Calculated properties

CuGePSe [R3m, rhombohedral]; DFT (r2SCAN); density 5.02 g/cm³; energy above competing phases 24 meV/atom; cohesive energy 3.62 eV/atom; states at Fermi level 0.12 per eV per atom
fcc copper (110) with a hexagonal LaGa$_{2}$ (10$\bar{1}$1) overlayer, coincidence cell 2; r²SCAN+rVV10; work of separation 2.37 J/m²; shortest distance across 2.33 Å; contact potential -0.882 eV
nickel monoaluminide (110) in contact with tetragonal zirconia-type hafnium oxide (101); r²SCAN+rVV10; spacing 1.68 Å
cubic calcium fluoride (110) with a tetragonal Hf$_{5}$Te$_{4}$ (100) overlayer; r²SCAN+rVV10 (remark: this method failed a lab check: work of separation); work of separation 0.417 J/m²
Co$_{6}$GaSn [P4/mmm, tetragonal]; DFT (r2SCAN); density 9.22 g/cm³; energy above competing phases 88 meV/atom; cohesive energy 4.24 eV/atom; states at Fermi level 0.62 per eV per atom
I-43d Cu15Si4(110) on P42/mnm RuO2(100); r²SCAN+rVV10; work of separation 2.05 J/m²; shortest distance across 1.66 Å; contact potential -1.32 eV
C2/c LuNbO4(22-1) on Fd-3m Si(111), fit 2; r²SCAN+rVV10; shortest distance across 1.70 Å
α-Al (111) with a hexagonal Ti$_{3}$Se$_{4}$ (10$\bar{1}$0) overlayer; r²SCAN+rVV10; work of separation 1.38 J/m²; shortest distance across 2.66 Å; contact potential -0.473 eV
rock-salt magnesium oxide (100) with a hexagonal niobium nitride (10$\bar{1}$0) overlayer; r²SCAN+rVV10 (remark: this method failed a lab check: work of separation); work of separation 2.20 J/m²
scandium trialuminide (111) in contact with beryllium oxide (10$\bar{1}$0); r²SCAN+rVV10 (remark: this method failed a lab check: a work of adhesion's change between two substrates); work of separation 0.510 J/m²; work of adhesion (at most twice the metal's surface energy) 0.510 J/m²; contact angle 131 degrees
tetragonal K$_{2}$MgH$_{4}$ (001) with a cubic magnesium stannide (110) overlayer, coincidence cell 2; r²SCAN+rVV10; work of separation 0.400 J/m²; shortest distance across 1.96 Å; interface dipole 1.98 eV
Ga0.8125Al0.1875N/In0.1875Al0.0625Ga0.75N on Ga0.8125Al0.1875N(0001); HSE06 + SOC (remark: this method failed a lab check: barrier for holes); hole barrier from the first layer into the second -0.297 eV
cubic indium phosphide (100) with a cubic cesium chloride (100) overlayer, coincidence cell 2; r²SCAN+rVV10; shortest distance across 2.74 Å; interface dipole -0.811 eV
antiperovskite Na$_{3}$OCl (110) grown on cubic yttrium oxide (110); r²SCAN+rVV10 with HSE06 band edges; valence offset (film less substrate) 0.202 eV; conduction offset (film less substrate) -1.82 eV
tetragonal silver aluminum sulfide (101) with an A15 Nb$_{3}$Te (100) overlayer; r²SCAN+rVV10 (remark: this method failed a lab check: work of separation); work of separation 2.11 J/m²
Ga$_{0.5}$In$_{0.5}$P/In$_{0.375}$Al$_{0.625}$As$_{0.5}$P$_{0.5}$ on GaAs(001); HSE06 + SOC; electron barrier from the first layer into the second 0.0532 eV; hole barrier from the first layer into the second 0.00787 eV; calculated first layer's gap 1.94 eV; calculated second layer's gap 2.00 eV
tetragonal titanium trialuminide (101) with a cubic Nb$_{3}$Al$_{2}$C (110) overlayer; r²SCAN+rVV10; work of separation 3.45 J/m²; shortest distance across 2.00 Å; contact potential -0.191 eV
cubic lithium bromide (100) with a fcc copper (100) overlayer; r²SCAN+rVV10 (remark: this method failed a lab check: work of separation); work of separation 0.457 J/m²
cadmium chloride/WSTe bilayer; HSE06 with r²SCAN's spin-orbit shift; calculated lower sheet's gap 1.65 eV; calculated upper sheet's gap 5.39 eV
hexagonal tungsten carbide (10$\bar{1}$0) with a tetragonal ditungsten boride (211) overlayer; r²SCAN+rVV10; work of separation 5.39 J/m²; shortest distance across 1.62 Å; contact potential -0.537 eV
In0.1875Al0.625Ga0.1875N/Ga0.375Al0.625N on Ga0.375Al0.625N(10$\bar{1}$0); HSE06 + SOC (remark: this method failed a lab check: barrier for holes); hole barrier from the first layer into the second 0.243 eV
P63mc CdSe(0001)A on R-3c Al2O3(0001), fit 2; r²SCAN+rVV10; work of separation 1.06 J/m²; shortest distance across 2.40 Å; interface dipole 0.555 eV
Mo impurity in Ni at T = 400 K; DFT (r2SCAN); free energy of segregation to grain boundaries -0.249 eV; segregation energy at the deepest site -0.337 eV; volume added per dissolved atom 5.11 Å³
monoclinic zinc metasilicate (100) with a cubic zirconium dodecaboride (111) overlayer; r²SCAN+rVV10; shortest distance across 1.41 Å